Computed values

crystal, symmetry, system, functional, remark, result
"Be–Ag pair (neutral atoms, isolated)", -, "lowest electronic state found, the interaction energy over the bare nuclei's repulsion", scalar-relativistic r2SCAN, not checked against measurements, screening function (0.9 Å apart) 0.0178; screening function (1 Å apart) 0.0121; screening function (1.1 Å apart) 0.00819; screening function (1.2 Å apart) 0.00552; screening function (1.3 Å apart) 0.00362; screening function (1.4 Å apart) 0.00224
α-quartz SiO2, -, "Au in an interstitial position, in its lowest form at each charge", HSE, energies and stresses disagree on it; not checked against measurements, "relaxation volume (charge +2, Fermi level at the valence band top) 9.4 Å³; relaxation volume (charge +2, Fermi level at the conduction band bottom) 43.1 Å³"
gas-phase dissociative ionization e⁻ + IrCp(thf) → IrCp⁺ + THF + 2 e⁻, -, thf: tetrahydrofuran, r2SCAN-D4//ωB97X-D3(BJ), not checked against measurements; a ground state's spin is unsure, thermochemical threshold energy at 0 K 7.83 eV
"interstitial Li atom in amorphous hydrogenated silicon carbonitride, a-SiCN:H, containing 39 at.% H", -, "charge 0, mean over cells", DD-PBE0 on r2SCAN geometries, not checked against measurements; the glass is a bond-switching model; charge or spin leaves the guest in some cells, barrier to migrate 10 Å from its lowest site 1.30 eV
"stepped 4H-SiC(000-1) surface with bilayer steps, H-terminated except at the reaction site", -, "reaction SiH2(g) + CH3* → CH2(SiH3)* (insertion in a surface bond) at a surface Si atom at a step's edge, a neighbouring Si bears H, 2.62 nm² cell", transition-state theory on ωB97M-V//r2SCAN+rVV10, not checked against measurements; a structure isn't fully relaxed, "log10 of the rate of crossing the barrier in s⁻¹ (from the gas at 1 Torr, per free site, 1100 °C) -0.5; log10 of the rate of crossing the barrier in s⁻¹ (from the gas at 1 Torr, per free site, 1350 °C) 0.1; log10 of the rate of crossing the barrier in s⁻¹ (from the gas at 1 Torr, per free site, 1600 °C) 0.5"
"GaN (wurtzite), B content 4.17% of cation sites", -, "(0001) film at -1% biaxial strain, one quasi-random Ga46B2N48 cell", DFT-LDA, the same calculation in r2SCAN+rVV10 missed its lab check, optical permittivity perpendicular to c 5.56; optical permittivity along c 5.83
homogeneous gas reaction VOCl3 + NH3 → V(NH2)(OH)Cl3 (addition route), -, -, CCSD(T)//ωB97X-D3(BJ), not checked against measurements, reaction enthalpy at 298 K 103.0 kJ/mol
"hydroxylated monoclinic ZrO2(-111), with 4.5 bridging OH per nm²", -, "reaction C6H11O* + H2O → C6H12O + OH* at a full inhibitor layer of 3-hexyne (bound by hexyne + H* → C6H11*; 3.0 per nm²), 1.33 nm² cell, gas at 10 Pa", transition-state theory on r2SCAN+rVV10, this method missed its lab check on layers' densities and losses; the top comes before the co-reactant splits, Arrhenius activation energy of the reaction from the adsorbed state (250 °C) 1.53 eV; log10 of the prefactor of the reaction from the adsorbed state in s⁻¹ (250 °C) 12.9; log10 of the rate constant of the reaction from the adsorbed state in s⁻¹ (250 °C) -1.8; log10 of the reverse rate constant in s⁻¹ (250 °C) 6.4; log10 of the reaction probability per collision (250 °C) -7.6
Mg in place of Al paired with Hf in place of Al at the 180° domain wall on (21-30) in wurtzite AlN, -, "an IDB* with a kink every 2½ cells, whose step moves those kinks, charge 0, defect at (0.333, 0.667, 0) and (-0.667, -0.333, 0) of the non-polar parent's cell, one defect per 82 Å² of wall", r2SCAN on r2SCAN+rVV10 geometries, not checked against measurements, highest overall climb for the wall to pass the defect (easier direction) 1.161 eV; highest overall climb for the wall to pass the defect (harder direction) 1.200 eV; barrier for the same area of wall without the defect 1.027 eV
"Be–Ru pair (neutral atoms, isolated)", -, "lowest electronic state found, relative to the separate atoms", scalar-relativistic r2SCAN, not checked against measurements, interaction energy (1.5 Å apart) 0.433 eV; interaction energy (1.6 Å apart) -0.782 eV; interaction energy (1.8 Å apart) -1.872 eV
clean (111) surface of copper, -, "reaction [C5H9O2]* + HfCl4 → Cl* + [C5H9O2]HfCl3* at a full inhibitor layer of pivalic acid (bound by tBuCOOH → C5H9O2* + ½ H2; 3.4 per nm²), 1.48 nm² cell, gas at 10 Pa", transition-state theory on rev-vdW-DF2//r2SCAN+rVV10, "not checked against measurements; from a constrained structure, not a true saddle; the top may be a constrained point on the way into the layer; with estimated vibrations", "Arrhenius activation energy of the reaction from the adsorbed state (250 °C) 0.86 eV; log10 of the rate constant of the reaction from the adsorbed state in s⁻¹ (250 °C) 5.3; log10 of the forward rate per site in s⁻¹, ignoring the reverse reaction (250 °C) -5.2"
an O vacancy in amorphous InGaZnO4, -, "168-atom sample no. 4, Fermi level at the conduction band minimum, against ½O2", HSE06 (relaxed in HSE06), a learned potential made the glass; not checked against measurements, lowest formation energy plus long-range migration barrier (charge +2) 3.85 eV
β-Si3N4, "P63/m, No. 176", "N-site vacancy, on the N site with 3 Si neighbours at a mean 1.74 Å, net spin 0 μB at charge -1 and 1 μB at charge -2, in a metastable form at charge -2", r²SCAN, "such barriers missed their lab check, and real ones can be far lower", classical capture barrier from the configuration-coordinate curves (electron capture at charge -1) 0.00 eV; Marcus capture barrier (electron capture at charge -1) 0.01 eV
H-occupied O vacancy in amorphous Ga-Zn oxide with Ga:Zn = 1:2, -, "charge -1, with H bonded to Zn at 1.56 Å, and 2.56 Å from the nearest O", r²SCAN, a learned potential made the glass; this method's wavenumbers just missed their lab check, highest harmonic wavenumber of H 1718 cm-1; Bader charge of H -0.42 e
wurtzite AlN, P63mc, "vacancy of Al, charge -1, spin 1, about Cs symmetry, nucleus: N with 3 Al at 1.87 to 1.89 Å, with the most spin, mean of 2 alike", PBEsol on HSE06 geometries, -, isotropic ¹⁴N hyperfine coupling a 9.84 MHz; axial ¹⁴N hyperfine coupling b (A∥ = a + 2b) 13.9 MHz; quadrupole coupling eQVzz/h of ¹⁴N 3.85 MHz; net spin on the atom (in its Voronoi cell) 0.615 electrons
"Nb–Lu pair (neutral atoms, isolated)", -, "lowest electronic state found, head-on collision, by centre-of-mass energy", scalar-relativistic ωB97M-V, not checked against measurements, distance of closest approach (at 1000 eV) 0.696 Å; distance of closest approach (at 3000 eV) 0.515 Å
the reaction Al(iPr-amd)(C2H5)* → Al(C2H5)* + iPr-amd* on Al/Ni-terminated NiAl(110), -, "iPr-amd: N,N'-diisopropylacetamidinate", optB88-vdW//rev-vdW-DF2, the same calculation in rev-vdW-DF2 missed its lab check, activation barrier from the adsorbed reactant 1.12 eV
gaseous ZnMe2(SMe2)⁻, -, "doublet, in loosely held pieces, anion of: (dimethyl sulfide)dimethylzinc", ωB97X-D3(BJ), the ion is at best metastable, shortest Zn-C distance 2.029 Å; Zn-S distance 2.342 Å
α-GaN, -, "Zr-on-Ga substitution, charge +1, no free-carrier scattering, 1e20 defects/cm³, averaged over directions", HSE06 (partly with r2SCAN force constants) + T-matrix and Boltzmann transport, "the same calculation in r2SCAN missed its lab check on dopants that give free carriers; the defect's scattering is probably a little low; from a small supercell, whose images affect the defect strongly", lattice thermal conductivity at 300 K (free paths limited by boundaries to 20 nm) 18.4 W/(m K); lattice thermal conductivity at 300 K (free paths limited by boundaries to 100 nm) 45.0 W/(m K); lattice thermal conductivity at 300 K (free paths limited by boundaries to 1000 nm) 90.7 W/(m K)
Ti(NH)F* dissociation to Ti(NH)* + F* on the TiN(100) surface exposing both N and Ti, -, -, rev-vdW-DF2, this method puts whole depositions too far uphill, reaction energy (each species adsorbed separately) 1.42 eV
elementary step CH3CH2CH* + * → CH3CH2C* + H* on tetragonal MoSi2(112) with Si termination, -, -, optB88-vdW//rev-vdW-DF2, the same calculation in rev-vdW-DF2 missed its lab check, activation barrier from the adsorbed reactant 0.76 eV
α-AlF3(01-12) at its fivefold site, -, "reaction Al* + 3 F* + HCl(g) → Al vacancy + AlF2Cl(g) + HF(g) at a top Al atom (originally bonded to 5 F), 1.92 nm² cell", HSE06-D3(BJ)//r2SCAN+rVV10, r2SCAN+rVV10 missed its lab check on which materials etch, overall reaction energy per atom removed 5.39 eV
extra gallium atom in H-free silicon oxycarbide glass containing 9% C, -, mean over cells' lowest sites, r²SCAN, not checked against measurements; the glass is a bond-switching model; charge or spin leaves the guest in some cells, transition level above valence band (+2/+1) 0.36 eV
individual Ni adatom on monolayer graphene, -, unreacted with the surface, r2SCAN+rVV10, this method missed its lab check, binding energy against the free atom (positive if bound) 1.19 eV